Simulation summary

Compound & System & Method & Bader charge on the reacting As atom in the transition state [e] & Bader charge on the reacting Ga atom in the transition state [e] \\
\hline
otherwise clean GaAs(110), strained by −3.0% in its plane & reaction H* + H* → H2(g) (recombinative desorption) at two bonded surface atoms (Ga-H and As-H), 1.27 nm² cell & r²SCAN+rVV10 & -0.54 & 0.81 \\